## ZrAgInSn [Pmmm]
vdW-DF-cx results
DOS within ~0.2 eV of EF: 0.371 states/eV per atom
Fermi-surface average of vF: 6.169 10⁵ m/s

## Ca₂FeCo₃Si₂P₂ [C2], +2.4% isotropic strain within the (001) plane
DFT-r2SCAN results
DOS within ~0.2 eV of EF: 0.438 states/eV per atom
ΔE vs. the undeformed cell: 12.36 meV per atom
⟨σ∥⟩ (tension positive): 5.373 GPa

## In₂Ga₂Sb₃As [P3m1], -1.5% isotropic strain within the (0001) plane
DFT-r2SCAN results
DOS within ~0.2 eV of EF: 0.059 states/eV per atom
ΔE vs. the undeformed cell: 4.641 meV per atom
⟨σ∥⟩ (tension positive): -1.674 GPa

## BaCrNiAs2 [I-4m2], +1.2% biaxial strain in the (100) plane
TASK results
remark: doubtful
DOS within ~0.2 eV of EF: 0.466 states/eV per atom
near-EF spin polarization: 99.59 %
maximum local spin moment: 3.413 Bohr magnetons

## Ti₂TaNbGe₂ [P-4m2], constrained to the Sc₂TaNbGe₂ lattice
DFT-r2SCAN results
DOS within ~0.2 eV of EF: 0.656 states/eV per atom
ħω_p (directional average): 3.586 eV
unscreened plasma energy in the basal plane: 4.014 eV
c-axis unscreened plasma energy: 2.521 eV
product of resistivity and electron mean free path, averaged over directions: 15.59 10⁻¹⁶ Ω m²
ρλ figure of merit for basal-plane transport: 13.63 10⁻¹⁶ Ω m²

## ScNb₅ [Cmmm]
DFT-PBEsol results
DOS within ~0.2 eV of EF: 1.529 states/eV per atom
Hill shear modulus: 25.41 GPa
modulus of elasticity (Hill average): 72.04 GPa
ħω_p (directional average): 5.268 eV
product of resistivity and electron mean free path, averaged over directions: 6.905 10⁻¹⁶ Ω m²
Hill-averaged Poisson ratio: 0.418

## Nb₃V₂Cr [Cmmm], (001) in-plane biaxial strain of +3.6%, no out-of-plane cell relaxation
LAK results
DOS within ~0.2 eV of EF: 1.425 states/eV per atom

## VC2 [P6/mmm], on the lattice of VB2
DFT-PBEsol results
DOS within ~0.2 eV of EF: 0.653 states/eV per atom
Fermi-surface average of vF: 5.489 10⁵ m/s
maximum local spin moment: 0.000 Bohr magnetons